AgMnO2 (space group C2/m) was studied in r²SCAN, where its AFM ordering temperature (TN) equals 52 K, its molecular-field ordering temperature equals 174 K and its Weiss temperature equals -183 K.
Within r²SCAN, RbIn(SeO4)2 (space group R-3) (for T = 300 K) is found to have a median lifetime of the phonons responsible for heat conduction along the hardest heat-flow direction of 3.6 ps.
The 193Ir Mössbauer spectrum of LaMg2Ir2 (space group I4/mmm) was studied in r²SCAN, where its Ir quadrupole splitting equals -1.03 mm/s, its Vzz at the Ir nucleus equals -6.66 ×10²¹ V/m² and its asymmetry parameter η of the Ir EFG tensor equals 0.00.
CsKBiF6 (space group P-31c) was studied in HSE06, where its calculated Eg^dir equals 1.60 eV and its calculated band gap in the presence of spin-orbit coupling equals 1.58 eV.